Simulation summary

At the r2SCAN+rVV10 level, the F_S–V_S complex with the vacancy across the layer in free-standing monolayer 2H-MoS2 (remark: such values missed their lab check) shows a transition level above valence band (+1/0) of 0.61 eV, a transition level below conduction band (+1/0) of 1.16 eV, a transition level relative to the vacuum level (+1/0) of -5.55 eV, a transition level above valence band (0/-1) of 1.67 eV, a transition level below conduction band (0/-1) of 0.09 eV and a transition level relative to the vacuum level (0/-1) of -4.49 eV.

At the r2SCAN+rVV10 level, Mn substitutional at the Mo site of freestanding single-layer 2H-MoSe2 (remark: such values missed their lab check) shows a transition level above valence band (-1/-2) of 2.08 eV, a transition level below conduction band (-1/-2) of -0.51 eV and a transition level relative to the vacuum level (-1/-2) of -3.50 eV.

At the G₀W₀@r2SCAN + r2SCAN relaxation energies level, a substitutional Cr impurity at the Al site in ordered Ga0.125Al0.875N in Cm (ordered alloy, Wyckoff position 4b, coordinated by 4 N at an average distance of 1.89 Å) (remark: less sure for a partly filled d or f shell; a charge may not be stable; an unsure finite-size correction; the host's gap may be too narrow; not converged with the cell's size; not checked against measurements) shows a transition level above valence band (+3/+2) of 0.29 eV.

According to DD-r2SCAN, a substitutional P impurity at the N site in wurtzite GaN (spin state with total moment 1 μB for defect charge +1 and 0 μB for defect charge 0) has a transition level above valence band (+1/0) of 0.36 eV and a transition level below conduction band (+1/0) of 3.33 eV.

At the r2SCAN level, N_O in amorphous In-Ga-Zn-O (In:Ga:Zn = 2:2:1) (on O site, pre-defect bond distances to Ga/Zn/In = 1.83/1.99/2.18 Å) (remark: a learned potential made the glass; not checked against measurements, and a related check on crystals missed; one site in one model) shows a transition level above valence band (+1/-1) of 0.66 eV.

At the r2SCAN with HSE06 band edges level, an interstitial Ag atom in low quartz (SiO2) (remark: a lower state may be missing; less sure for a partly filled d or f shell; the host's gap may be too narrow) shows a transition level above valence band (+1/-1) of 6.01 eV and a transition level below conduction band (+1/-1) of 1.78 eV.

According to r2SCAN+rVV10 with HSE06 band edges, a substitutional P impurity at the In site in ordered In0.75Al0.25As in P-43m (alloy with ordered site occupancies) (remark: spin-orbit coupling matters here, and is left out) has a transition level above valence band (+2/+1) of 0.58 eV, a transition level below conduction band (+2/+1) of 0.46 eV, a transition level above valence band (+1/0) of 0.87 eV and a transition level below conduction band (+1/0) of 0.17 eV.

At the r2SCAN with HSE06 band edges + a hydrogenic model with r2SCAN's band mass level, an interstitial K atom in ordered inverse spinel Zn2SnO4 in P4_122 (remark: a lower state may be missing; the host's gap may be too narrow) shows a transition level above valence band (+1/0) of 3.24 eV and a transition level below conduction band (+1/0) of 0.03 eV.

According to HSE06, Se-substitutional Au in freestanding ML InSe (remark: the same atoms are lower as another defect; such values missed their lab check) has a transition level above valence band (+1/0) of 1.39 eV, a transition level below conduction band (+1/0) of 0.87 eV and a transition level relative to the vacuum level (+1/0) of -5.04 eV.

According to r2SCAN with HSE06 band edges, Pd on Zr's site in ZrO2 in P42/nmc (remark: less sure for a partly filled d or f shell; an unsure finite-size correction; the host's gap may be too narrow) has a transition level above valence band (+6/+3) of 0.72 eV and a transition level below conduction band (+6/+3) of 4.99 eV.

At the r2SCAN+rVV10 on r2SCAN geometries level, an extra In atom in amorphous Al3O3N (mean over cells' lowest sites) (remark: not checked against measurements; a learned potential made the glass; charge or spin leaves the guest in some cells) shows a transition level above valence band (+1/0) of 3.61 eV.

According to HSE06, a substitutional K impurity at the Si site in beta-SiC has a transition level above valence band (+1/0) of 1.38 eV, a transition level below conduction band (+1/0) of 0.85 eV, a transition level above valence band (0/-1) of 1.83 eV and a transition level below conduction band (0/-1) of 0.40 eV.